Relaxed structures from a DFT study of Zn on Hf's site near the interface of amorphous HfO2 on amorphous In3GaZn2O8

They can include metastable forms and reference structures, such as a clean host or a free molecule. Learned potentials proposed many of the starting structures, and made any amorphous part.

A periodic cell (Ga10Hf39In30O160Zn21), relaxed in HSE06:
260
Lattice="11 0 0 0 11 0 0 0 26.6804" pbc="T T T"
In 1.737 9.218 0.25
O 4.371 5.771 0.311
O 5.073 0.006 0.503
Ga 0.835 4.055 0.74
O 3.5 8.274 0.705
In 9.649 1.799 0.93
O 10.516 5.376 0.904
Zn 5.089 1.856 1.099
O 0.425 7.758 1.089
O 7.058 5.281 1.397
Zn 6.907 7.365 1.405
O 8.861 7.337 1.519
O 7.447 9.679 1.458
In 9.618 9.383 1.776
In 1.923 0.923 1.896
O 0.613 2.562 1.894
In 4.872 9.507 1.944
O 0.709 10.192 1.88
O 1.95 5.05 1.95
In 3.673 6.516 2.086
Zn 7.232 0.394 2.339
In 8.912 5.263 2.348
O 3.576 2.133 2.431
Zn 5.944 4.119 2.411
Ga 0.745 6.445 2.388
O 9.252 0.402 2.473
O 6.469 2.272 2.5
O 5.396 7.612 2.749
O 9.196 3.204 2.768
O 3.121 10.395 2.905
O 2.128 7.353 3.246
Zn 3.035 3.807 3.259
O 4.62 5.027 3.424
O 10.495 5.989 3.644
O 5.766 10.687 3.558
In 1.532 9.243 3.681
Zn 4.198 0.822 3.856
O 10.249 9.086 3.873
Zn 7.782 2.451 3.964
In 0.015 3.32 4.005
O 7.899 5.624 4.237
O 0.658 1.261 4.323
In 9.938 0.101 4.522
O 1.857 3.99 4.744
In 5.759 6.571 4.662
In 9.231 7.383 4.683
O 8.003 0.672 4.928
O 7.271 8.091 4.879
In 6.621 9.928 5.34
O 3.464 1.283 5.526
O 9.796 3.649 5.636
O 7.063 3.095 5.677
O 3.813 6.895 5.676
O 1.831 9.303 5.734
Ga 8.09 4.652 5.851
In 2.596 5.236 6.233
In 1.519 1.056 6.266
O 4.734 9.691 6.346
O 6.321 5.516 6.36
Ga 3.331 8.46 6.514
O 10.625 10.989 6.54
O 9.903 7.885 6.569
Ga 4.263 0.391 6.942
In 7.636 1.428 6.93
Zn 5.514 3.593 6.899
Zn 0.312 9.139 6.992
O 7.449 10.365 7.212
O 5.58 1.566 7.407
O 3.844 4.266 7.518
O 8.819 5.281 7.451
O 1.002 5.465 7.484
In 10.555 3.925 7.668
O 2.736 0.254 7.932
O 0.83 2.201 7.919
Ga 9.16 7.002 7.962
O 9.066 2.277 8.098
Zn 6.363 6.046 8.185
O 2.765 8.103 8.236
In 10.286 0.541 8.588
O 6.341 4.077 8.832
O 7.549 7.534 8.755
O 0.459 9.729 8.885
Zn 1.45 6.7 8.966
In 7.047 9.636 9.094
Zn 2.141 1.909 9.344
O 10.403 6.965 9.325
Zn 5.454 1.327 9.425
In 4.319 4.462 9.578
In 2.594 9.759 9.55
O 5.078 10.398 9.57
O 7.311 1.262 9.81
In 7.997 3.334 9.819
O 10.005 4.203 9.808
O 5.269 6.432 9.844
O 9.034 10.002 9.775
O 3.996 2.437 9.879
O 2.661 5.684 10.219
Ga 10.49 8.759 10.294
O 10.414 1.123 10.557
O 2.3 0.435 10.745
Ga 9.771 5.843 10.83
O 1.276 8.022 10.769
In 6.987 7.048 11.009
O 1.654 2.975 11.107
O 7.972 5.241 11.207
In 3.773 7.184 11.177
O 6.691 9.091 11.206
In 8.519 0.528 11.31
O 9.164 7.604 11.358
In 10.62 2.967 11.539
O 3.609 9.164 11.471
Ga 5.189 10.148 11.54
Zn 0.782 0.31 11.895
In 3.542 1.935 11.914
O 8.522 2.703 11.871
O 4.085 4.097 12.041
In 2.045 4.796 12.034
O 5.446 0.925 12.232
O 10.838 5.097 12.231
O 10.764 9.641 12.201
O 5.418 6.743 12.575
In 1.171 8.153 12.863
Zn 7.996 4.231 12.997
O 2.646 6.626 13.116
O 10.845 1.519 13.159
In 9.122 8.642 13.166
O 8.187 10.697 13.162
Ga 4.928 5.099 13.31
O 2.585 1.024 13.538
O 5.181 9.921 13.652
O 1.507 3.922 13.854
O 6.322 4.088 13.905
O 10.618 7.257 13.944
Zn 5.789 8.102 13.984
Hf 6.324 0.53 14.224
O 7.634 7.86 14.218
Zn 3.329 10.356 14.268
Zn 9.682 0.57 14.42
Hf 10.95 5.199 14.427
O 8.933 5.018 14.549
Hf 1.169 2.082 14.696
O 2.11 8.795 14.668
O 4.179 5.324 15.007
O 5.126 1.942 15.149
O 8.062 0.932 15.34
O 10.609 3.25 15.318
Hf 3.044 7.02 15.366
O 0.367 0.147 15.455
Zn 8.119 6.561 15.515
O 4.783 8.038 15.664
O 1.292 6.001 15.826
Hf 5.704 3.959 15.881
O 5.941 10.788 16.147
Zn 8.997 3.64 16.247
O 3.117 10.675 16.233
O 2.408 2.299 16.277
O 6.623 5.63 16.449
Hf 1.294 9.805 16.632
O 7.247 2.951 16.697
Hf 4.269 1.17 16.865
O 7.566 8.021 17.039
O 9.625 6.156 17.109
Hf 5.773 8.998 17.164
Hf 7.752 1.015 17.327
O 2.513 7.823 17.295
O 10.856 8.369 17.296
O 4.434 3.483 17.401
O 9.433 10.716 17.628
O 0.377 4.256 17.686
O 8.921 5.054 17.748
Hf 0.734 6.468 17.779
Hf 2.168 3.385 17.933
O 9.276 2.127 18.214
Hf 9.055 8.795 18.249
O 5.882 1.274 18.308
Hf 6.959 6.183 18.342
O 1.287 10.705 18.439
O 5.308 7.442 18.462
O 4.465 9.939 18.503
O 7.208 10.069 18.526
O 3.377 1.836 18.698
O 2.325 5.28 18.807
O 0.926 2.172 19.102
Hf 10.483 0.588 19.19
Hf 10.212 3.707 19.303
O 6.085 4.759 19.256
Hf 5.248 2.985 19.441
Hf 3.584 8.184 19.377
O 8.348 7.226 19.478
O 10.727 5.891 19.553
O 1.48 7.719 19.715
O 10.037 9.493 19.927
Hf 5.92 10.725 20.031
Hf 2.492 0.683 20.103
O 6.839 2.388 20.47
O 8.68 4.502 20.462
O 4.518 1.053 20.742
O 9.846 1.984 20.655
Hf 1.566 5.791 20.683
O 3.64 6.676 20.744
O 2.696 9.71 20.717
O 5.074 9.071 20.886
O 0.62 0.199 20.983
O 0.502 3.999 21.008
O 4.302 3.714 21.119
Hf 9.311 6.303 21.071
Hf 0.68 9.083 21.174
O 7.325 10.634 21.409
O 2.302 1.933 21.723
Hf 7.591 3.47 21.898
O 0.116 6.977 21.886
Hf 0.303 2.15 22.057
O 8.084 7.575 22.087
Hf 4.431 5.491 22.234
O 6.449 5.176 22.329
Hf 4.177 2.144 22.634
O 2.288 5.609 22.563
Hf 3.918 9.117 22.573
Hf 8.219 9.491 22.654
O 1.975 8.556 22.8
O 10.239 9.401 22.771
O 8.885 5.256 22.945
O 4.198 0.02 23.103
O 6.245 2.361 23.179
O 8.954 2.575 23.22
O 4.854 7.365 23.266
O 4.085 4.04 23.633
O 0.603 0.674 23.699
O 0.448 3.251 23.799
Hf 7.293 6.545 23.752
Hf 1.373 6.87 23.816
O 8.634 10.879 24.23
O 7.305 8.605 24.257
O 3.232 1.821 24.549
Hf 9.734 4.216 24.522
Hf 7.564 1.683 24.6
Hf 10.532 10.241 24.67
O 3.776 9.185 24.827
O 6.153 0.19 24.904
O 10.969 5.895 24.891
O 5.798 5.792 24.982
O 2.843 6.312 25.04
Hf 4.145 0.104 25.239
Hf 1.183 1.902 25.228
O 0.605 8.497 25.224
O 8.037 3.491 25.405
O 8.488 6.176 25.383
Hf 3.857 4.336 25.596
Hf 4.536 7.387 25.57
Hf 7.317 9.901 26.061
O 10.874 0.563 26.171
O 10.595 3.114 26.184
O 9.316 9.136 26.199
O 2.168 3.507 26.262
Zn 6.771 4.642 26.28
Hf 10.047 7.098 26.341
O 5.264 3.192 26.42
O 2.401 0.271 26.487
O 7.981 0.961 26.576
O 6.071 8.303 26.555

A periodic cell (Ga10Hf39In30O160Zn21, charge -1, net moment 1 μB), relaxed in HSE06:
260
Lattice="11 0 0 0 11 0 0 0 26.6804" pbc="T T T"
O 7.789 0.927 0.033
In 1.685 9.24 0.142
O 4.298 5.619 0.27
O 4.952 10.996 0.484
O 3.432 8.245 0.637
Ga 0.879 4.111 0.72
In 9.535 1.916 0.878
O 10.523 5.417 0.891
Zn 5.064 1.88 1.004
O 0.434 7.776 1.037
O 7.379 9.624 1.448
O 6.999 5.405 1.535
O 8.889 7.389 1.543
Zn 6.925 7.517 1.483
In 9.588 9.457 1.728
O 0.687 10.21 1.816
In 1.87 0.954 1.856
O 0.609 2.627 1.899
In 4.782 9.517 1.914
O 1.946 5.078 1.969
In 3.667 6.498 2.025
Zn 7.179 0.419 2.172
O 3.559 2.17 2.336
In 8.922 5.308 2.33
O 9.207 0.456 2.433
Ga 0.738 6.486 2.356
O 6.406 2.313 2.46
Zn 5.942 4.151 2.483
O 9.155 3.235 2.744
O 5.321 7.649 2.75
O 3.075 10.448 2.881
Zn 3.021 3.816 3.227
O 2.133 7.387 3.204
O 4.593 5.049 3.454
O 5.752 10.733 3.49
O 10.515 6.012 3.633
In 1.511 9.265 3.636
Zn 4.198 0.879 3.774
O 10.25 9.13 3.839
Zn 7.752 2.417 3.917
In 0.022 3.345 3.957
O 7.936 5.644 4.245
O 0.664 1.272 4.285
In 9.935 0.136 4.481
In 5.762 6.587 4.646
In 9.239 7.417 4.639
O 1.874 3.964 4.743
O 7.271 8.116 4.802
O 8.004 0.679 4.917
In 6.616 9.954 5.256
O 3.476 1.319 5.463
O 9.855 3.671 5.622
O 7.113 3.093 5.661
O 3.834 6.897 5.658
O 1.842 9.304 5.699
Ga 8.144 4.651 5.83
In 1.539 1.087 6.227
In 2.644 5.226 6.196
O 6.355 5.523 6.339
O 4.735 9.71 6.265
O 10.647 0.018 6.511
O 9.925 7.904 6.527
Ga 3.346 8.47 6.469
Ga 4.276 0.409 6.86
In 7.66 1.399 6.931
Zn 5.566 3.595 6.855
Zn 0.33 9.163 6.955
O 7.428 10.334 7.163
O 5.597 1.558 7.373
O 8.863 5.282 7.442
O 3.89 4.244 7.482
O 1.081 5.467 7.484
In 10.624 3.938 7.647
O 2.779 0.27 7.893
O 0.892 2.208 7.918
Ga 9.214 7.013 7.928
O 9.118 2.27 8.054
Zn 6.437 6.038 8.165
O 2.859 8.097 8.211
In 10.365 0.557 8.573
O 7.608 7.53 8.733
O 6.403 4.052 8.793
O 0.543 9.743 8.848
Zn 1.559 6.69 8.967
In 7.094 9.635 9.065
O 10.488 6.985 9.266
Zn 5.471 1.268 9.383
Zn 2.191 1.897 9.362
In 4.384 4.441 9.527
In 2.703 9.751 9.519
O 5.065 10.342 9.59
O 7.345 1.169 9.699
In 8.081 3.303 9.735
O 9.112 10.002 9.712
O 10.093 4.177 9.773
O 5.344 6.395 9.834
O 4.06 2.429 9.887
O 2.747 5.619 10.247
Ga 10.586 8.767 10.249
O 10.488 1.156 10.545
O 2.393 0.405 10.74
Ga 9.876 5.853 10.745
O 1.415 8.016 10.694
In 7.07 7.018 11.003
O 8.084 5.226 11.149
In 8.573 0.503 11.24
O 1.717 2.9 11.193
In 3.854 7.139 11.17
O 6.757 9.06 11.153
O 9.239 7.613 11.295
In 10.666 2.999 11.612
O 3.664 9.111 11.574
Ga 5.261 10.086 11.567
O 8.556 2.631 11.734
Zn 0.825 0.344 11.839
In 3.67 1.872 11.921
O 4.156 4.019 12.145
In 2.132 4.728 12.1
O 10.978 5.189 12.113
O 10.882 9.64 12.097
O 5.561 0.858 12.221
O 5.482 6.732 12.558
In 1.402 8.267 12.79
Zn 8.134 4.156 12.884
In 9.197 8.657 13.091
O 8.27 10.638 13.081
O 10.917 1.505 13.217
O 2.686 6.552 13.164
Ga 5.049 5.082 13.323
O 2.8 0.92 13.573
O 5.37 9.847 13.679
O 10.778 7.404 13.81
O 1.357 3.87 13.911
O 6.554 4.236 13.879
O 7.791 7.608 14.101
Zn 5.94 8.008 14.06
Hf 6.483 0.448 14.229
O 9.474 4.24 14.258
Hf 0.009 5.47 14.342
Zn 3.534 10.264 14.374
Zn 9.902 0.433 14.53
Hf 1.375 1.977 14.653
O 2.3 8.716 14.674
O 4.399 5.311 15.04
O 5.375 1.984 15.101
O 8.23 0.588 15.364
Hf 3.187 6.928 15.399
O 0.577 10.893 15.372
Zn 8.201 6.714 15.731
O 4.878 8.052 15.693
O 1.475 5.826 15.837
Hf 6.071 3.926 15.857
O 9.936 5.96 16.136
O 2.69 2.41 16.166
O 0.144 2.484 16.157
Zn 9.476 3.6 16.159
O 5.991 10.835 16.182
O 3.284 10.676 16.311
O 7.693 2.884 16.465
O 6.816 5.619 16.619
Hf 1.48 9.635 16.666
Hf 4.345 1.346 16.812
O 7.552 8.11 17.033
Hf 7.779 0.936 17.306
O 2.498 7.808 17.256
O 10.772 8.262 17.326
Hf 5.77 9.091 17.279
O 4.915 3.499 17.415
Hf 0.398 6.284 17.535
Hf 1.445 3.041 17.714
O 10.683 4.191 17.792
O 9.493 10.711 17.863
O 5.905 1.362 18.305
Hf 9.038 8.788 18.304
O 5.079 7.492 18.369
O 7.204 10.122 18.539
O 1.827 10.235 18.525
O 3.198 2.005 18.597
O 8.001 4.52 18.582
Hf 6.65 6.167 18.552
O 8.854 1.917 18.706
O 1.862 4.995 18.662
O 4.662 9.988 18.851
O 0.605 1.861 19.105
Hf 3.362 8.409 19.269
Hf 5.026 3.064 19.442
Hf 9.701 3.6 19.471
O 10.445 6.076 19.487
O 8.072 7.248 19.475
Hf 9.81 0.413 19.827
O 5.505 5.11 19.793
O 1.53 7.67 19.907
Hf 2.383 0.664 19.98
O 10.011 9.208 20.032
Hf 6.129 0.1 20.115
Hf 1.238 5.668 20.509
O 6.617 2.385 20.563
O 4.408 1.158 20.651
O 8.444 4.629 20.689
O 4.107 7.489 20.938
O 2.808 9.789 20.858
O 8.081 10.928 20.917
O 0.497 0.116 20.988
O 3.96 3.717 21.049
O 0.222 4.004 20.974
O 9.574 2.102 21.079
Hf 9.151 6.467 21.136
Hf 0.692 9.032 21.292
O 2.165 1.932 21.645
O 5.907 9.815 21.738
Hf 4.478 5.578 21.819
O 10.999 6.956 21.932
Hf 0.284 2.2 22.137
Hf 7.433 3.434 22.062
O 7.893 7.699 22.079
O 2.356 5.803 22.184
O 6.367 5.148 22.413
Hf 4.042 9.091 22.541
Hf 4.007 2.216 22.576
Hf 7.901 9.668 22.577
O 10.019 9.459 22.762
O 1.966 8.542 22.862
O 8.795 5.399 23.044
O 3.943 0.094 23.097
O 6.046 2.354 23.219
O 4.024 4.184 23.447
O 5.004 7.344 23.358
O 8.582 2.774 23.602
O 0.488 0.737 23.704
Hf 1.368 6.815 23.697
O 0.307 3.326 23.796
Hf 7.154 6.624 23.765
O 8.419 10.979 24.229
O 7.292 8.644 24.298
O 3.151 1.986 24.519
Hf 10.314 10.304 24.616
Hf 9.585 4.315 24.668
O 3.798 9.173 24.769
O 6.015 0.182 24.905
Hf 7.182 1.911 24.933
O 10.932 5.948 24.878
O 2.828 6.247 24.905
O 5.772 5.696 25.031
Hf 4.023 0.143 25.145
O 0.489 8.545 25.172
Hf 1.088 1.951 25.252
Hf 3.93 4.22 25.414
O 8.421 6.176 25.466
Hf 4.473 7.324 25.536
O 8.117 3.51 25.93
O 5.411 2.89 26.037
Hf 7.201 9.881 26.017
O 10.716 0.643 26.155
O 10.636 3.182 26.201
O 2.194 3.536 26.241
O 9.238 9.188 26.196
Hf 10.051 7.172 26.305
O 2.288 0.322 26.399
Zn 6.89 4.926 26.383
O 6.019 8.235 26.531

A periodic cell (Ga10Hf39In30O160Zn21, charge -2), relaxed in HSE06:
260
Lattice="11 0 0 0 11 0 0 0 26.6804" pbc="T T T"
O 7.792 0.94 0.037
In 1.686 9.251 0.148
O 4.31 5.63 0.29
O 4.946 0.018 0.495
Ga 0.881 4.121 0.729
O 3.433 8.257 0.65
In 9.537 1.93 0.873
O 10.532 5.434 0.921
Zn 5.07 1.897 1.012
O 0.433 7.794 1.055
O 7.003 5.41 1.534
Zn 6.926 7.521 1.483
O 7.377 9.64 1.456
O 8.888 7.405 1.57
In 9.585 9.476 1.733
In 1.877 0.967 1.842
O 0.682 10.229 1.82
O 0.613 2.637 1.911
In 4.787 9.529 1.915
O 1.949 5.092 1.975
In 3.66 6.515 2.035
Zn 7.177 0.44 2.169
O 3.56 2.182 2.344
In 8.92 5.318 2.342
O 9.203 0.475 2.438
Ga 0.731 6.493 2.367
O 6.406 2.331 2.468
Zn 5.937 4.169 2.486
O 9.152 3.245 2.746
O 5.32 7.66 2.756
O 3.071 10.457 2.88
Zn 3.017 3.827 3.231
O 2.125 7.399 3.217
O 4.588 5.062 3.461
O 5.745 10.749 3.491
O 10.509 6.025 3.65
In 1.501 9.281 3.634
Zn 4.184 0.886 3.785
O 10.24 9.145 3.844
Zn 7.748 2.43 3.926
In 0.016 3.346 3.964
O 7.922 5.654 4.248
O 0.65 1.278 4.3
In 9.918 0.147 4.491
In 9.224 7.43 4.636
O 1.865 3.979 4.742
In 5.747 6.601 4.653
O 7.258 8.128 4.81
O 7.989 0.692 4.925
In 6.6 9.968 5.257
O 3.458 1.317 5.473
O 9.835 3.673 5.618
O 7.093 3.101 5.666
O 3.815 6.909 5.662
O 1.817 9.319 5.698
Ga 8.123 4.658 5.832
In 1.52 1.074 6.238
In 2.624 5.238 6.203
O 6.334 5.532 6.339
O 4.717 9.712 6.264
O 10.62 0.019 6.52
O 9.902 7.904 6.529
Ga 3.319 8.482 6.472
Ga 4.258 0.407 6.876
In 7.639 1.409 6.945
Zn 5.542 3.6 6.866
Zn 0.303 9.165 6.959
O 7.408 10.343 7.163
O 5.574 1.565 7.37
O 8.841 5.277 7.442
O 3.869 4.261 7.489
O 1.048 5.475 7.474
In 10.601 3.939 7.65
O 2.748 0.254 7.887
O 0.869 2.208 7.919
Ga 9.183 7.009 7.927
O 9.106 2.279 8.055
Zn 6.39 6.038 8.17
O 2.813 8.103 8.205
In 10.336 0.56 8.588
O 7.575 7.525 8.719
O 6.371 4.057 8.796
O 0.501 9.743 8.85
Zn 1.513 6.698 8.966
In 7.06 9.622 9.055
O 10.45 6.986 9.267
Zn 5.45 1.279 9.393
Zn 2.146 1.896 9.372
In 4.343 4.436 9.548
In 2.654 9.751 9.526
O 5.044 10.354 9.553
O 7.324 1.218 9.69
In 8.058 3.331 9.74
O 9.069 10.015 9.713
O 10.075 4.187 9.773
O 5.308 6.386 9.835
O 4.014 2.419 9.867
O 2.696 5.633 10.23
Ga 10.543 8.775 10.263
O 10.464 1.149 10.566
O 2.336 0.409 10.733
O 1.35 8.022 10.706
Ga 9.848 5.863 10.757
In 7.042 7.012 11.008
O 8.061 5.231 11.146
O 6.688 9.032 11.112
In 8.533 0.533 11.239
O 1.678 2.908 11.195
In 3.822 7.134 11.173
O 9.212 7.631 11.304
O 3.624 9.113 11.519
Ga 5.22 10.083 11.541
In 10.637 2.993 11.619
O 8.54 2.656 11.741
Zn 0.808 0.358 11.908
In 3.632 1.867 11.913
O 4.103 4.033 12.07
In 2.076 4.747 12.088
O 10.92 5.181 12.135
O 10.847 9.657 12.122
O 5.498 0.84 12.186
O 5.462 6.722 12.551
In 1.355 8.26 12.804
Zn 8.129 4.17 12.911
O 8.108 10.618 13
O 2.674 6.565 13.118
In 9.162 8.71 13.099
O 10.858 1.516 13.267
Ga 5.01 5.059 13.273
O 2.706 0.905 13.531
O 5.305 9.821 13.662
O 6.467 4.113 13.767
O 10.736 7.405 13.824
O 1.318 3.9 13.907
O 7.773 7.625 14.082
Zn 5.918 7.992 14.059
Hf 6.466 0.374 14.226
O 9.344 4.373 14.371
Hf 10.969 5.481 14.393
Zn 3.479 10.284 14.367
Hf 1.352 2.026 14.676
O 2.288 8.694 14.672
Zn 9.962 0.555 14.752
O 5.3 1.897 15.03
O 4.338 5.264 14.974
O 8.24 0.367 15.376
Hf 3.197 6.911 15.384
O 0.637 10.922 15.435
Zn 8.236 6.67 15.665
O 4.887 8.014 15.7
Hf 6.047 3.857 15.768
O 1.494 5.826 15.829
O 2.683 2.363 16.165
O 0.093 2.521 16.15
O 9.987 6.002 16.208
O 5.986 10.79 16.195
O 7.629 2.742 16.322
O 3.295 10.637 16.311
Zn 9.302 3.851 16.41
O 6.759 5.591 16.416
Hf 1.502 9.621 16.699
Hf 4.375 1.292 16.796
O 7.617 8.014 17.048
Hf 7.796 0.892 17.291
O 4.924 3.395 17.339
O 2.513 7.751 17.27
Hf 5.83 8.995 17.301
O 10.834 8.28 17.35
Hf 0.52 6.316 17.578
Hf 1.469 2.997 17.723
O 10.852 4.23 17.837
O 9.529 10.704 17.863
O 8.33 4.62 18.225
O 5.93 1.312 18.306
Hf 9.079 8.768 18.318
Hf 6.89 6.015 18.421
O 5.158 7.421 18.374
O 7.247 10.073 18.525
O 1.863 10.216 18.546
O 3.227 1.98 18.604
O 8.875 1.938 18.656
O 1.984 5.016 18.717
O 4.709 9.926 18.86
O 0.643 1.778 19.078
Hf 3.456 8.326 19.273
Hf 5.069 3.033 19.395
Hf 9.658 3.681 19.41
O 10.513 6.087 19.523
O 8.15 7.231 19.481
O 5.745 4.938 19.599
Hf 9.872 0.441 19.792
O 1.586 7.652 19.907
Hf 2.422 0.637 19.982
O 10.068 9.216 20.031
Hf 6.163 0.074 20.106
O 6.656 2.318 20.541
Hf 1.286 5.644 20.524
O 4.436 1.136 20.664
O 8.51 4.633 20.772
O 2.862 9.754 20.861
O 8.112 10.903 20.894
O 0.542 0.114 21.005
O 9.596 2.097 21.048
O 0.268 3.989 20.963
O 4.148 7.425 20.961
O 4.081 3.756 21.058
Hf 9.184 6.479 21.147
Hf 0.742 9.021 21.27
O 2.197 1.963 21.625
O 5.923 9.814 21.752
Hf 4.474 5.583 21.936
Hf 7.424 3.423 22.007
O 0.035 6.984 21.956
Hf 0.298 2.217 22.102
O 7.898 7.714 22.08
O 2.364 5.795 22.241
O 6.394 5.158 22.417
Hf 4.024 2.212 22.567
Hf 4.06 9.105 22.55
Hf 7.926 9.676 22.563
O 10.028 9.471 22.774
O 1.994 8.556 22.879
O 3.952 0.101 23.104
O 8.84 5.499 23.113
O 6.048 2.348 23.22
O 5.004 7.349 23.386
O 4.027 4.184 23.483
O 8.582 2.813 23.561
O 0.503 0.747 23.705
Hf 1.367 6.841 23.715
O 0.301 3.33 23.789
Hf 7.189 6.643 23.779
O 8.429 0.018 24.23
O 7.319 8.662 24.31
O 3.154 1.988 24.521
Hf 10.326 10.322 24.607
Hf 9.598 4.332 24.652
O 3.813 9.187 24.785
O 6.021 0.192 24.916
Hf 7.212 1.906 24.901
O 10.949 5.959 24.915
O 2.834 6.264 24.93
O 5.787 5.711 25.043
Hf 4.029 0.158 25.154
Hf 1.09 1.969 25.24
O 0.495 8.561 25.18
Hf 3.939 4.229 25.449
O 8.42 6.196 25.521
Hf 4.482 7.333 25.544
O 8.132 3.505 25.907
Hf 7.212 9.895 26.022
O 5.417 2.91 26.054
O 10.72 0.671 26.154
O 10.649 3.208 26.209
O 9.248 9.209 26.21
O 2.206 3.536 26.262
Hf 10.053 7.184 26.321
O 2.29 0.327 26.405
Zn 6.903 4.914 26.382
O 6.021 8.256 26.543
